First-principles data

r²SCAN predicts that Ti4Mo3 (R-3) has a net magnetization of 0.00 μ_B/atom.
GGA-PBEsol predicts that TlZn10Hg(310) surface (I41/amd) has an E_surf of 0.72 J/m^2.
r2SCAN+U gives V4Hf3O16 (P-1) a calculated band gap of 3.10 eV.
r²SCAN gives TaMnRu2 (Fm-3m) a net magnetization of 0.00 μ_B/atom.
r2SCAN+rVV10 gives ZnPrCsSeS2(010) surface (Cmcm) an E_surf of 0.33 J/m^2.
r2SCAN, without spin-orbit coupling, over all directions predicts that lithium triniobate (P21/c) has a m_e* of 4.48 m_0.
r2SCAN, with independent particles gives As3Se2 (R-3m) an optical constant k of the film at 193 nm of 1.97 and a refractive index n of the film at 193 nm of 0.79.
r2SCAN+rVV10 predicts that InNd4K3Te8 (R-3m) has a K_0 of 31 GPa.
r²SCAN gives V5Nb3O20 (P4) a K_0 of 41 GPa.
r2SCAN+rVV10 predicts that GaInTl2Te4 (P42/mcm) has a K_0 of 28 GPa.
TASK predicts that W2Sn3O9 (P63/m) has a calculated band gap of 3.90 eV.
r2SCAN+rVV10 with independent particles and HSE06's gap, where absorption reaches 1 per μm gives SnHg2S2Br2 (P21/c) (remark: by direct transitions alone, 0.26 eV above the indirect gap) an optical absorption edge taken at α = 1 μm⁻¹ of 2.95 eV.
HSE predicts that NbBiK2O6 (Fm-3m) has a calculated band gap of 2.12 eV.
Meep, on r2SCAN with the gap of HSE06 predicts that Mg2GeS4 (Pnma) has a 193 nm extinction ratio as a wire-grid polarizer of 42.2 dB and a transmission of the wire grid at 193 nm of 14 %.
r2SCAN, for the best-conducting or the mean polarisation predicts that Cs2Au (I4/mmm) has a ħω at interband Im ε = 1 (best-conducting or mean polarization) of 0.44 eV.
GGA-PBEsol gives InAuNb9 (R3m) a ΔH_f of 0.03 eV atom⁻¹.
r²SCAN predicts that TiZrC2 (R-3m) has a V/N of 11.6 Å^3/atom.
r²SCAN predicts that Cs2Rb2TiO4 (P-1) has a ΔH_f of -2.21 eV atom⁻¹.
r²SCAN gives dimolybdenum phosphide (P-62m) a current spin polarization P (majority minus minority) of 0.00 %, a smallest principal plasma frequency of 3.16 eV, a largest plasma energy ħω_p along any direction of 5.31 eV, a ρλ product of 11.2 10⁻¹⁶ Ω m², a ρ_0λ along the optimal transport axis of 6.6 10⁻¹⁶ Ω m² and a ρλ figure of merit along the least favorable axis of 17.1 10⁻¹⁶ Ω m².
r²SCAN gives AgTi3N (Pm-3m) a rigidity modulus of 100 GPa.
r²SCAN predicts that AlPtLi2 (F-43m) has a rigidity modulus of 41 GPa and an elastic modulus of 106 GPa.
HSE predicts that Tl4CdNb2O8 (P-1) has a ΔH_f of -1.69 eV atom⁻¹.
DFT-LDA gives Al2B3 (R-3m) a V/N of 9.1 Å^3/atom.
phonons alone in r2SCAN, at 300 K predicts that PtOsLi (P3m1) has a r2SCAN electron mean free path at room temperature of 15.6 nm.
r²SCAN gives Sc2HfB6 (P6/mmm) a V/N of 10.0 Å^3/atom.
HSE predicts that NO3MoF5 (Cm) has a calculated smallest valence-to-conduction band separation at the same k-point of 5.29 eV.
HSE predicts that WAs2Te2 (R3m) has a p-type Fermi surface complexity factor calculated with the HSE06 hybrid functional of 1.4, a HSE06 hole effective mass along the lightest direction of 0.67 m_0, a largest principal hole effective mass (HSE06) of 0.95 m_0, a smallest HSE06 direct gap between the top two valence bands near the band edge of 0.86 eV, an assured valence-band Fermi surface complexity factor N_v*K* from HSE06 of 1.0 and an assured hole density-of-states effective mass (HSE06) of 0.83 m_0.
r²SCAN gives Sn2In2Pt15Hf (P4/mmm) a rigidity modulus of 75 GPa and an elastic modulus of 203 GPa.
r2SCAN+U gives W18TiO38 (P3) a K_0 of 233 GPa.
r²SCAN gives fluorite CdF2 (Fm-3m) a ΔH_f of -2.50 eV atom⁻¹. Experiment gives it a formation enthalpy of -700.4 kJ/mol (C1 (fluorite), 298.15 K).
r²SCAN gives the (101) surface of KNbN2 (I-42d) (remark: may be polar) an E_surf of 1.39 J/m^2.
r²SCAN predicts that Bi4Mg4CaBa (P-3m1) has a ΔH_f of -0.75 eV atom⁻¹.